Relaxed structures from a DFT study of interstitial O in a stack of monoclinic HfO2(010) between TiN(001) electrodes with 3.7 more O per nm²

They can include metastable forms and reference structures, such as a clean host or a free molecule. Learned potentials proposed many of the starting structures, and made any amorphous part.

A periodic cell (Hf56N60O121Ti60), relaxed in r2SCAN:
297
Lattice="10.59 0 0 3.6134 10.0883 0 -0.6001 1.0899 30.2853" pbc="T T T"
N 8.734 0.357 0.057
N 4.653 1.216 0.104
N 11.122 2.066 0.097
N 7.003 2.894 0.101
N 2.914 3.753 0.074
N 9.378 4.545 0.125
N 11.774 6.222 0.077
N 7.639 7.096 0.091
N 3.503 7.975 0.062
N 9.997 8.751 0.136
N 5.891 9.665 0.097
N 5.284 5.442 0.154
N 6.703 0.792 2.111
N 2.588 1.642 2.107
N 9.069 2.47 2.106
N 4.953 3.314 2.113
N 11.442 4.153 2.111
N 7.324 4.995 2.139
N 3.219 5.85 2.107
N 9.691 6.658 2.112
N 5.582 7.541 2.098
N 12.052 8.347 2.101
N 7.95 9.2 2.136
N 3.829 10.05 2.095
Ti 8.76 0.36 2.161
Ti 4.648 1.2 2.182
Ti 11.121 2.06 2.16
Ti 7.012 2.905 2.183
Ti 2.895 3.747 2.17
Ti 9.383 4.561 2.183
Ti 5.28 5.431 2.192
Ti 11.752 6.238 2.182
Ti 7.635 7.099 2.187
Ti 3.518 7.964 2.169
Ti 9.998 8.764 2.187
Ti 5.887 9.638 2.172
Ti 9.075 2.465 4.241
Ti 4.954 3.312 4.242
Ti 3.218 5.842 4.244
Ti 5.582 7.529 4.231
N 3.521 7.946 4.25
Ti 12.049 8.363 4.235
N 8.757 0.37 4.263
Ti 6.706 0.787 4.256
N 4.645 1.213 4.267
Ti 2.585 1.641 4.264
N 11.123 2.054 4.263
N 7.015 2.89 4.272
N 2.902 3.74 4.26
Ti 11.442 4.15 4.276
N 9.383 4.567 4.271
Ti 7.324 4.983 4.284
N 5.27 5.419 4.27
N 11.746 6.256 4.264
Ti 9.685 6.667 4.257
N 7.634 7.094 4.261
N 10.001 8.774 4.273
Ti 7.949 9.203 4.28
N 5.889 9.623 4.257
Ti 3.829 10.049 4.262
Ti 2.903 3.755 6.348
Ti 5.266 5.414 6.342
Ti 11.744 6.274 6.342
Ti 7.625 7.085 6.34
Ti 3.519 7.935 6.333
Ti 5.891 9.606 6.341
Ti 8.76 0.367 6.364
N 6.703 0.786 6.417
Ti 4.643 1.227 6.351
N 2.586 1.633 6.421
Ti 11.118 2.067 6.362
N 9.077 2.465 6.41
Ti 7.023 2.877 6.358
N 4.955 3.314 6.389
N 11.442 4.168 6.419
Ti 9.389 4.55 6.355
N 7.324 4.975 6.424
N 3.21 5.849 6.399
N 9.686 6.666 6.413
N 5.581 7.516 6.372
N 12.05 8.361 6.396
Ti 10.006 8.772 6.358
N 7.948 9.203 6.418
N 3.834 10.038 6.404
N 3.524 7.941 8.346
N 8.759 0.361 8.419
N 4.636 1.214 8.428
N 0.558 2.06 8.448
N 7.025 2.855 8.417
N 2.911 3.76 8.397
N 5.266 5.417 8.436
N 11.717 6.303 8.443
N 7.62 7.074 8.369
N 9.983 8.768 8.438
N 5.893 9.624 8.428
N 9.408 4.544 8.459
Ti 6.743 0.85 8.605
Ti 2.546 1.591 8.561
Ti 11.499 4.253 8.625
Ti 7.299 4.895 8.605
Ti 3.247 5.95 8.645
Ti 9.617 6.621 8.592
Ti 7.966 9.259 8.584
Ti 3.811 9.932 8.597
Ti 9.182 2.474 8.739
Ti 4.856 3.329 8.659
Ti 5.682 7.489 8.663
Ti 11.953 8.342 8.755
O 4.837 3.255 10.449
O 3.218 6.379 10.449
O 5.797 7.573 10.433
O 3.543 9.652 10.449
O 7.009 0.954 10.528
O 1.245 4.307 10.501
O 7.317 4.499 10.479
O 9.229 6.647 10.456
O 8.136 9.365 10.522
O 2.351 1.525 10.574
O 9.467 2.283 10.57
O 11.611 8.536 10.591
Hf 0.812 2.545 11.511
Hf 6.426 2.717 11.495
Hf 9.71 8.347 11.523
Hf 4.352 8.139 11.682
Hf 12.424 10.368 11.653
Hf 3.479 0.438 11.948
Hf 2.628 5.299 12.044
Hf 8.101 5.584 12.005
O 10.475 1.134 12.53
O 5.103 1.513 12.556
O 4.181 6.509 12.804
O 5.663 9.224 12.803
O 7.798 1.678 12.945
O 9.544 6.815 12.864
O 2.829 8.918 12.9
O 10.924 9.284 12.938
O 1.256 3.954 12.997
O 6.67 4.1 12.981
O 9.217 4.286 12.987
O 3.866 4.098 13.112
O 8.305 9.169 13.051
O 2.336 1.662 13.231
O 12.179 6.503 13.226
O 6.863 6.622 13.166
Hf 5.341 5.364 14.04
Hf 10.597 5.422 14.075
Hf 9.709 10.518 14.083
Hf 0.748 0.703 14.337
Hf 8.155 3.109 14.473
Hf 7.045 8.192 14.487
Hf 12.31 8.222 14.478
O 10.147 2.343 14.627
Hf 2.708 3.214 14.591
O 6.364 2.151 15.044
O 5.383 7.097 15.194
O 10.686 7.15 15.242
O 1.42 4.549 15.545
O 5.835 9.545 15.509
O 3.134 9.608 15.534
O 8.484 9.584 15.515
O 3.942 2.006 15.649
O 4.105 4.542 15.603
O 6.752 4.57 15.567
O 9.371 4.634 15.598
O 11.111 9.652 15.56
O 1.548 1.893 15.856
O 2.718 7.117 15.866
O 8.002 7.128 15.897
O 8.506 2.26 16.34
Hf 10.524 3.063 16.588
Hf 5.42 3.155 16.562
Hf 4.393 8.186 16.595
Hf 9.666 8.214 16.633
Hf 7.053 10.594 16.957
Hf 2.66 5.427 17.075
Hf 7.982 5.401 17.062
Hf 12.314 10.496 17.129
O 5.252 1.459 17.708
O 10.432 1.413 17.79
O 4.343 6.5 17.762
O 9.628 6.528 17.797
O 1.238 4.047 18.084
O 6.56 4.039 18.126
O 5.625 9.102 18.063
O 8.247 9.141 18.128
O 10.917 9.092 18.11
O 3.894 4.022 18.162
O 9.198 4.052 18.23
O 2.989 9.058 18.172
O 2.583 1.446 18.528
O 6.987 6.501 18.494
O 12.291 6.499 18.507
O 7.867 1.367 18.711
Hf 5.297 5.419 19.192
Hf 10.588 5.413 19.198
Hf 4.434 10.454 19.196
Hf 9.693 10.489 19.22
Hf 2.587 3.173 19.615
Hf 7.022 8.226 19.587
Hf 12.314 8.213 19.641
Hf 7.889 3.172 19.662
O 0.862 2.097 20.327
O 6.122 2.122 20.348
O 5.318 7.14 20.325
O 10.621 7.129 20.353
O 4.009 4.566 20.679
O 9.315 4.564 20.72
O 3.16 9.606 20.684
O 5.803 9.591 20.74
O 8.443 9.605 20.677
O 1.36 4.542 20.761
O 6.654 4.556 20.783
O 11.087 9.584 20.783
O 3.491 2.118 21.118
O 8.817 2.122 21.138
O 2.681 7.14 21.082
O 7.97 7.151 21.07
Hf 5.204 3.18 21.795
Hf 10.529 3.151 21.787
Hf 4.377 8.2 21.76
Hf 9.669 8.202 21.776
Hf 2.616 5.421 22.21
Hf 7.925 5.461 22.217
Hf 7.06 10.471 22.205
Hf 12.37 10.481 22.221
O -0.127 1.467 22.991
O 5.12 1.501 22.985
O 4.304 6.508 22.962
O 9.599 6.53 22.989
O 1.195 4.005 23.304
O 3.818 4.035 23.312
O 6.47 4.042 23.33
O 9.152 4.077 23.342
O 2.983 9.084 23.296
O 5.628 9.058 23.261
O 8.278 9.099 23.271
O 10.941 9.072 23.29
O 7.784 1.506 23.61
O 1.616 6.499 23.598
O 6.937 6.508 23.644
O 2.484 1.406 23.695
Hf 9.749 10.468 24.317
Hf 5.262 5.439 24.36
Hf 10.583 5.414 24.376
Hf 4.406 10.391 24.374
Hf 2.602 3.104 24.79
Hf 7.917 3.211 24.784
Hf 7.084 8.232 24.806
Hf 12.359 8.18 24.794
O 6.411 1.935 25.719
O 5.481 7.008 25.655
O 10.767 7.102 25.658
O 8.564 9.53 25.74
O 1.041 1.814 25.84
O 3.992 4.462 25.782
O 3.226 9.332 25.804
O 11.184 9.684 25.845
O 1.346 4.337 25.902
O 9.362 4.571 25.876
O 5.796 9.508 25.861
O 9.032 2.101 26.039
O 2.786 6.797 25.978
O 8.202 7.081 26.021
O 6.688 4.448 26.063
O 3.648 2.026 26.284
Hf 9.763 8.355 26.826
Hf 5.215 3.14 26.939
Hf 4.249 7.995 26.851
Hf 10.493 3.146 27.178
Hf 8.099 5.575 27.334
Hf 7.926 1.048 27.375
Hf 2.546 5.263 27.362
Hf 5.937 10.884 27.375
O 9.865 1.266 28.24
O 11.196 5.057 28.22
O 6.325 2.021 28.288
O 1.708 2.591 28.267
O 8.707 3.772 28.278
O 4.14 4.281 28.316
O 5.023 9.109 28.338
O 11.072 9.361 28.301
O 6.508 6.026 28.376
O 3.059 6.972 28.365
O 9.099 7.233 28.365
O 7.524 10.343 28.381
Ti 10.934 5.261 30.098
Ti 3.139 11.121 30.131
Ti 1.951 2.672 30.233
Ti 8.495 3.641 30.234
Ti 6.615 6.107 30.182
Ti 9.057 7.669 30.246
Ti 5.016 8.704 30.233
Ti 11.395 9.371 30.227
Ti 7.454 10.274 30.182
Ti 6.133 1.928 30.267
Ti 4.332 4.358 30.268
Ti 2.679 6.997 30.254

A periodic cell (Hf56N60O121Ti60), relaxed in r2SCAN:
297
Lattice="10.59 0 0 3.6134 10.0883 0 -0.6001 1.0899 30.2853" pbc="T T T"
N 8.719 0.375 0.053
N 4.635 1.235 0.104
N 11.105 2.086 0.102
N 6.986 2.913 0.099
N 2.894 3.775 0.06
N 9.355 4.564 0.117
N 11.757 6.237 0.079
N 7.621 7.115 0.093
N 3.484 7.997 0.069
N 9.98 8.777 0.14
N 5.871 9.684 0.094
N 5.267 5.461 0.156
N 6.682 0.816 2.122
N 2.565 1.667 2.119
N 9.047 2.492 2.122
N 4.929 3.337 2.118
N 11.418 4.175 2.124
N 7.301 5.018 2.144
N 3.196 5.873 2.117
N 9.67 6.682 2.116
N 5.558 7.565 2.106
N 12.03 8.371 2.114
N 7.927 9.224 2.141
N 3.806 10.076 2.114
Ti 8.738 0.386 2.162
Ti 4.628 1.222 2.182
Ti 11.099 2.085 2.154
Ti 6.987 2.929 2.185
Ti 2.873 3.771 2.168
Ti 9.36 4.58 2.18
Ti 5.257 5.456 2.194
Ti 11.731 6.263 2.179
Ti 7.611 7.122 2.191
Ti 3.497 7.986 2.177
Ti 9.974 8.787 2.191
Ti 5.864 9.667 2.176
Ti 4.926 3.339 4.242
Ti 5.553 7.561 4.234
N 8.73 0.4 4.272
Ti 6.678 0.815 4.275
N 4.617 1.24 4.27
Ti 2.555 1.671 4.274
N 11.096 2.083 4.276
Ti 9.047 2.489 4.261
N 6.986 2.918 4.276
N 2.874 3.769 4.263
Ti 11.415 4.175 4.306
N 9.353 4.595 4.269
Ti 7.294 5.009 4.294
N 5.242 5.449 4.271
Ti 3.191 5.874 4.259
N 11.719 6.285 4.261
Ti 9.659 6.694 4.255
N 7.606 7.123 4.262
N 3.495 7.976 4.263
Ti 12.025 8.394 4.251
N 9.974 8.802 4.273
Ti 7.922 9.232 4.285
N 5.862 9.654 4.266
Ti 3.802 10.084 4.293
Ti 5.235 5.452 6.343
Ti 11.716 6.308 6.345
Ti 7.587 7.118 6.334
Ti 3.497 7.983 6.35
Ti 8.729 0.395 6.382
N 6.668 0.815 6.417
Ti 4.601 1.257 6.36
N 2.553 1.669 6.43
Ti 11.098 2.1 6.403
N 9.043 2.498 6.432
Ti 6.974 2.91 6.364
N 4.924 3.346 6.395
Ti 2.888 3.785 6.355
N 11.412 4.2 6.413
Ti 9.342 4.594 6.355
N 7.286 5.008 6.424
N 3.181 5.889 6.413
N 9.651 6.698 6.407
N 5.547 7.552 6.388
N 12.02 8.395 6.417
Ti 9.965 8.798 6.355
N 7.915 9.232 6.418
Ti 5.863 9.639 6.353
N 3.804 10.081 6.429
N 8.724 0.391 8.435
N 4.6 1.24 8.446
N 2.882 3.805 8.398
N 9.357 4.587 8.45
N 5.227 5.459 8.442
N 11.688 6.339 8.444
N 7.583 7.108 8.374
N 3.493 8 8.41
N 5.865 9.662 8.44
Ti 2.543 1.612 8.55
N 6.967 2.884 8.452
Ti 11.455 4.296 8.502
N 9.948 8.786 8.453
Ti 6.681 0.856 8.552
N 0.525 2.133 8.605
Ti 9.087 2.526 8.621
Ti 7.255 4.95 8.581
Ti 3.219 5.977 8.611
Ti 9.586 6.654 8.559
Ti 7.934 9.264 8.575
Ti 3.774 9.999 8.574
Ti 4.825 3.37 8.655
Ti 5.642 7.537 8.65
Ti 11.931 8.362 8.655
O 9.216 6.644 10.445
O 5.75 7.636 10.442
O 6.897 0.875 10.522
O 9.225 2.293 10.541
O 4.772 3.305 10.458
O 11.78 4.376 10.494
O 7.249 4.558 10.471
O 3.201 6.39 10.475
O 8.115 9.323 10.512
O 2.342 1.567 10.601
O 11.664 8.554 10.582
O 3.56 9.876 10.558
Hf 0.642 2.588 11.106
Hf 6.404 2.726 11.397
Hf 9.727 8.341 11.455
Hf 12.307 10.383 11.532
Hf 4.209 8.076 11.568
Hf 7.068 10.498 11.915
Hf 2.607 5.213 12.011
Hf 8.091 5.589 11.977
O 5.072 1.492 12.515
O 10.316 1.447 12.596
O 4.165 6.511 12.812
O 9.569 6.787 12.833
O 5.599 9.161 12.782
O 7.645 1.655 12.882
O 1.209 3.844 12.94
O 10.949 9.234 12.916
O 6.608 4.064 12.958
O 9.165 4.255 12.967
O 2.93 9.099 12.987
O 8.31 9.139 13.036
O 3.831 4.065 13.12
O 12.204 6.473 13.184
O 6.871 6.59 13.173
O 2.446 1.472 13.351
O 9.888 1.788 13.941
Hf 5.309 5.346 14.018
Hf 10.609 5.391 14.004
Hf 9.714 10.498 13.996
Hf 4.46 10.468 14.166
Hf 8.06 3.091 14.391
Hf 2.651 3.127 14.546
Hf 7.086 8.155 14.472
Hf 12.359 8.191 14.464
O 6.334 2.076 15.112
O 5.428 7.068 15.206
O 10.734 7.094 15.211
O 1.174 1.941 15.53
O 6.779 4.506 15.55
O 9.419 4.489 15.516
O 5.881 9.529 15.528
O 8.535 9.56 15.513
O 11.175 9.595 15.536
O 1.432 4.527 15.55
O 4.115 4.506 15.588
O 3.22 9.517 15.572
O 3.754 2.007 15.831
O 2.758 7.073 15.861
O 8.066 7.087 15.861
O 8.836 2.097 16.03
Hf 5.366 3.122 16.59
Hf 4.449 8.135 16.619
Hf 9.751 8.18 16.598
Hf 10.596 3.113 16.663
Hf 8.003 5.376 17.033
Hf 7.16 10.456 17.035
Hf 2.697 5.392 17.054
Hf 12.429 10.437 17.085
O 5.267 1.41 17.742
O 9.691 6.468 17.744
O 10.48 1.42 17.84
O 4.38 6.454 17.772
O 1.265 4.015 18.105
O 6.574 4.005 18.101
O 5.711 9.056 18.073
O 8.351 9.055 18.146
O 11.004 9.056 18.085
O 3.921 3.989 18.166
O 9.205 4.022 18.189
O 3.066 9.031 18.179
O 2.598 1.422 18.491
O 1.746 6.462 18.506
O 7.041 6.457 18.479
O 7.88 1.404 18.554
Hf 5.338 5.379 19.199
Hf 10.621 5.406 19.205
Hf 4.496 10.428 19.207
Hf 9.783 10.442 19.212
Hf 2.636 3.134 19.633
Hf 7.083 8.173 19.612
Hf 12.379 8.177 19.64
Hf 7.926 3.138 19.65
O 5.377 7.1 20.331
O 10.662 7.113 20.339
O 0.94 2.053 20.361
O 6.206 2.069 20.356
O 4.056 4.525 20.68
O 9.357 4.529 20.699
O 5.866 9.549 20.74
O 3.22 9.57 20.686
O 8.505 9.571 20.671
O 1.405 4.512 20.756
O 6.702 4.519 20.77
O 11.156 9.561 20.757
O 3.566 2.067 21.089
O 8.884 2.072 21.084
O 2.731 7.102 21.077
O 8.026 7.11 21.07
Hf 5.256 3.143 21.795
Hf 10.57 3.127 21.787
Hf 4.424 8.168 21.77
Hf 9.717 8.181 21.785
Hf 2.655 5.391 22.224
Hf 7.962 5.43 22.23
Hf 7.106 10.441 22.216
Hf 12.417 10.461 22.227
O -0.097 1.448 22.992
O 5.159 1.473 22.985
O 4.34 6.478 22.965
O 9.639 6.501 22.98
O 1.229 3.986 23.3
O 3.857 3.997 23.304
O 6.508 4.022 23.319
O 9.187 4.048 23.333
O 5.669 9.037 23.261
O 3.024 9.059 23.294
O 8.322 9.069 23.268
O 10.983 9.058 23.277
O 7.819 1.495 23.596
O 1.651 6.478 23.595
O 6.974 6.486 23.64
O 2.519 1.39 23.683
Hf 9.793 10.45 24.326
Hf 5.298 5.41 24.372
Hf 10.617 5.391 24.386
Hf 4.445 10.37 24.381
Hf 2.625 3.084 24.802
Hf 7.943 3.199 24.796
Hf 7.115 8.213 24.816
Hf 12.396 8.158 24.802
O 5.505 6.998 25.643
O 6.434 1.927 25.717
O 10.794 7.089 25.65
O 8.599 9.516 25.738
O 1.06 1.804 25.829
O 4.005 4.45 25.771
O 3.266 9.308 25.802
O 11.222 9.671 25.843
O 1.359 4.329 25.899
O 9.369 4.563 25.869
O 5.833 9.5 25.866
O 9.05 2.084 26.04
O 2.807 6.779 25.985
O 8.231 7.063 26.018
O 6.697 4.441 26.054
O 3.66 2.015 26.291
Hf 9.793 8.342 26.829
Hf 5.22 3.136 26.945
Hf 4.275 7.969 26.862
Hf 10.492 3.145 27.192
Hf 7.934 1.052 27.393
Hf 2.537 5.252 27.387
Hf 8.115 5.578 27.36
Hf 5.922 10.883 27.393
O 9.871 1.274 28.247
O 11.171 5.067 28.212
O 6.321 2.023 28.29
O 1.708 2.613 28.259
O 8.697 3.764 28.271
O 4.146 4.287 28.311
O 5.011 9.116 28.338
O 11.065 9.369 28.302
O 6.504 6.047 28.363
O 3.047 6.977 28.366
O 9.095 7.249 28.366
O 7.512 10.355 28.388
Ti 10.916 5.281 30.101
Ti 6.596 6.129 30.177
Ti 4.997 8.727 30.249
Ti 11.379 9.398 30.243
Ti 7.434 10.297 30.19
Ti 3.125 11.139 30.15
Ti 6.113 1.941 30.273
Ti 1.938 2.695 30.253
Ti 8.47 3.654 30.255
Ti 4.321 4.376 30.28
Ti 2.657 7.014 30.256
Ti 9.036 7.689 30.261

A periodic cell (Hf56N60O121Ti60), relaxed in r2SCAN:
297
Lattice="10.59 0 0 3.6134 10.0883 0 -0.6001 1.0899 30.2853" pbc="T T T"
N 8.734 0.362 0.063
N 4.653 1.221 0.105
N 11.124 2.071 0.097
N 7.003 2.899 0.1
N 2.914 3.759 0.075
N 9.378 4.55 0.128
N 11.775 6.226 0.078
N 7.639 7.102 0.092
N 3.503 7.98 0.064
N 9.997 8.756 0.137
N 5.89 9.669 0.101
N 5.283 5.448 0.155
N 6.702 0.798 2.111
N 2.587 1.647 2.106
N 9.068 2.476 2.105
N 4.952 3.32 2.112
N 11.441 4.159 2.113
N 7.322 5.002 2.139
N 3.217 5.856 2.109
N 9.691 6.664 2.112
N 5.58 7.547 2.1
N 12.051 8.352 2.103
N 7.949 9.206 2.137
N 3.828 10.055 2.098
Ti 8.76 0.366 2.162
Ti 4.647 1.206 2.183
Ti 11.12 2.066 2.16
Ti 7.011 2.912 2.183
Ti 2.893 3.753 2.169
Ti 9.383 4.567 2.183
Ti 5.278 5.439 2.192
Ti 11.752 6.243 2.182
Ti 7.634 7.105 2.188
Ti 3.517 7.97 2.172
Ti 9.997 8.77 2.188
Ti 5.886 9.643 2.173
Ti 9.073 2.471 4.24
Ti 4.951 3.321 4.242
Ti 5.579 7.538 4.234
Ti 12.048 8.369 4.238
N 8.755 0.377 4.263
Ti 6.705 0.794 4.258
N 4.644 1.22 4.265
Ti 2.583 1.647 4.264
N 11.121 2.061 4.261
N 7.013 2.898 4.269
N 2.9 3.748 4.257
Ti 11.44 4.157 4.278
N 9.38 4.574 4.27
Ti 7.321 4.991 4.28
N 5.268 5.427 4.271
Ti 3.216 5.852 4.251
N 11.745 6.263 4.265
Ti 9.684 6.673 4.259
N 7.632 7.101 4.263
N 3.52 7.953 4.255
N 9.999 8.78 4.272
Ti 7.948 9.208 4.28
N 5.887 9.63 4.257
Ti 3.827 10.056 4.264
Ti 4.641 1.233 6.346
Ti 2.9 3.765 6.344
Ti 5.264 5.428 6.344
Ti 11.741 6.279 6.345
Ti 7.622 7.089 6.341
Ti 3.514 7.951 6.34
Ti 5.886 9.612 6.341
Ti 8.759 0.376 6.364
N 6.7 0.794 6.415
N 2.584 1.64 6.415
Ti 11.115 2.073 6.362
N 9.073 2.473 6.408
Ti 7.019 2.892 6.354
N 4.951 3.324 6.384
N 11.439 4.174 6.421
Ti 9.385 4.556 6.354
N 7.32 4.985 6.423
N 3.207 5.861 6.408
N 9.683 6.67 6.414
N 5.577 7.526 6.379
N 12.047 8.367 6.4
Ti 10.005 8.774 6.356
N 7.946 9.208 6.413
N 3.831 10.048 6.409
N 8.76 0.369 8.418
N 4.636 1.22 8.428
N 0.555 2.07 8.443
N 7.015 2.869 8.405
N 2.902 3.772 8.388
N 5.261 5.435 8.438
N 11.716 6.301 8.449
N 7.613 7.081 8.377
N 3.514 7.966 8.373
N 9.98 8.77 8.434
N 5.891 9.631 8.419
Ti 2.55 1.588 8.547
N 9.404 4.544 8.455
Ti 6.734 0.866 8.589
Ti 4.846 3.344 8.642
Ti 11.503 4.246 8.617
Ti 7.29 4.906 8.62
Ti 3.241 5.961 8.638
Ti 9.618 6.61 8.592
Ti 7.974 9.252 8.573
Ti 3.799 9.956 8.614
Ti 9.176 2.486 8.74
Ti 5.675 7.511 8.667
Ti 11.948 8.352 8.741
O 4.786 3.313 10.426
O 5.763 7.647 10.447
O 7.018 0.995 10.503
O 2.346 1.486 10.537
O 1.255 4.277 10.522
O 7.306 4.489 10.476
O 3.214 6.391 10.467
O 9.238 6.595 10.452
O 8.144 9.312 10.502
O 3.555 9.753 10.51
O 9.483 2.281 10.564
O 11.625 8.549 10.576
Hf 0.836 2.516 11.512
Hf 6.33 2.707 11.496
Hf 9.708 8.3 11.494
Hf 4.267 8.111 11.664
Hf 12.386 10.431 11.66
Hf 7.016 10.435 11.909
Hf 2.6 5.282 12.038
Hf 8.076 5.528 12.043
O 5.02 1.429 12.428
O 10.315 1.362 12.688
O 4.122 6.527 12.847
O 5.573 9.191 12.845
O 7.671 1.666 12.938
O 6.615 4.114 12.945
O 9.534 6.765 12.854
O 10.903 9.259 12.881
O 1.208 3.936 13.026
O 2.839 9.037 12.952
O 8.267 9.114 13.043
O 3.846 4.085 13.072
O 9.152 4.231 13.095
O 2.3 1.621 13.155
O 12.145 6.507 13.197
O 6.847 6.617 13.172
Hf 9.647 10.47 14.005
Hf 5.307 5.356 14.06
Hf 10.576 5.414 14.066
Hf 0.621 0.585 14.298
Hf 7.956 3.057 14.531
Hf 7 8.181 14.508
Hf 12.314 8.19 14.492
Hf 2.741 3.17 14.565
O 6.005 2.224 14.773
O 9.5 1.782 15.173
O 5.371 7.102 15.208
O 10.687 7.122 15.245
O 1.285 2.038 15.494
O 6.737 4.613 15.537
O 8.462 9.578 15.518
O 11.077 9.663 15.467
O 4.123 4.505 15.596
O 9.378 4.484 15.605
O 1.441 4.555 15.55
O 3.132 9.465 15.551
O 5.804 9.587 15.556
O 3.746 2.023 15.886
O 2.724 7.053 15.857
O 8.006 7.106 15.886
O 7.624 2.374 16.52
Hf 5.497 3.042 16.597
Hf 10.623 3.179 16.614
Hf 4.379 8.176 16.634
Hf 9.682 8.205 16.627
Hf 8.646 0.65 16.922
Hf 7.113 10.468 17.048
Hf 2.712 5.397 17.069
Hf 7.965 5.381 17.067
O 10.403 1.482 17.704
O 5.272 1.381 17.759
O 4.354 6.485 17.785
O 9.649 6.489 17.755
O 10.955 9.102 18.039
O 1.262 4.04 18.081
O 5.663 9.083 18.09
O 3.914 4 18.194
O 9.215 4.031 18.216
O 6.548 4.072 18.167
O 3.037 9.087 18.161
O 8.301 9.061 18.162
O 2.527 1.451 18.476
O 1.723 6.487 18.501
O 7.008 6.495 18.501
O 7.966 1.311 18.769
Hf 5.302 5.402 19.209
Hf 10.602 5.432 19.203
Hf 9.773 10.443 19.246
Hf 4.4 10.467 19.15
Hf 7.905 3.147 19.649
Hf 2.604 3.153 19.618
Hf 7.03 8.201 19.619
Hf 12.345 8.244 19.572
O 0.841 2.103 20.298
O 6.149 2.101 20.345
O 5.342 7.129 20.35
O 10.616 7.148 20.313
O 1.379 4.537 20.748
O 4.023 4.554 20.698
O 9.329 4.566 20.711
O 3.166 9.624 20.675
O 5.798 9.603 20.729
O 8.462 9.592 20.688
O 6.667 4.536 20.801
O 11.112 9.562 20.787
O 3.507 2.095 21.101
O 7.985 7.136 21.09
O 2.687 7.151 21.057
O 8.813 2.142 21.173
Hf 4.377 8.212 21.745
Hf 5.224 3.165 21.792
Hf 10.54 3.151 21.782
Hf 9.689 8.186 21.78
Hf 2.631 5.435 22.193
Hf 7.936 5.441 22.22
Hf 7.07 10.454 22.199
Hf 12.383 10.481 22.218
O -0.109 1.464 22.983
O 5.129 1.491 22.985
O 4.309 6.516 22.958
O 9.619 6.516 22.985
O 1.208 4.005 23.297
O 3.829 4.035 23.306
O 6.477 4.029 23.34
O 9.165 4.069 23.346
O 2.994 9.085 23.293
O 5.641 9.053 23.255
O 8.291 9.088 23.274
O 10.951 9.068 23.291
O 7.796 1.495 23.622
O 1.628 6.498 23.593
O 6.95 6.495 23.646
O 2.499 1.402 23.689
Hf 5.265 5.441 24.35
Hf 9.757 10.46 24.318
Hf 10.599 5.408 24.376
Hf 4.419 10.388 24.367
Hf 2.614 3.105 24.776
Hf 7.925 3.206 24.783
Hf 7.095 8.223 24.802
Hf 12.37 8.177 24.789
O 6.422 1.925 25.73
O 5.491 7.003 25.654
O 10.782 7.095 25.658
O 8.574 9.524 25.744
O 1.049 1.81 25.835
O 4.002 4.461 25.778
O 3.238 9.33 25.799
O 11.193 9.675 25.845
O 1.357 4.332 25.899
O 9.373 4.568 25.877
O 5.807 9.502 25.858
O 9.04 2.098 26.042
O 2.801 6.796 25.974
O 8.216 7.075 26.017
O 6.697 4.441 26.069
O 3.657 2.025 26.276
Hf 4.262 7.996 26.848
Hf 9.773 8.345 26.824
Hf 5.22 3.141 26.937
Hf 10.498 3.145 27.174
Hf 8.097 5.57 27.328
Hf 7.921 1.045 27.365
Hf 2.555 5.266 27.353
Hf 5.949 10.887 27.363
O 9.858 1.267 28.244
O 11.207 5.058 28.218
O 6.33 2.025 28.292
O 1.709 2.583 28.267
O 8.716 3.779 28.281
O 4.142 4.281 28.314
O 5.026 9.117 28.337
O 11.071 9.363 28.304
O 6.51 6.033 28.375
O 3.062 6.976 28.363
O 9.101 7.232 28.366
O 7.529 10.351 28.383
Ti 10.936 5.265 30.091
Ti 3.138 11.127 30.126
Ti 1.951 2.675 30.232
Ti 8.495 3.646 30.235
Ti 6.615 6.112 30.181
Ti 2.68 7.002 30.249
Ti 9.056 7.673 30.243
Ti 5.016 8.712 30.231
Ti 11.395 9.377 30.227
Ti 7.454 10.28 30.183
Ti 6.134 1.934 30.265
Ti 4.332 4.363 30.268
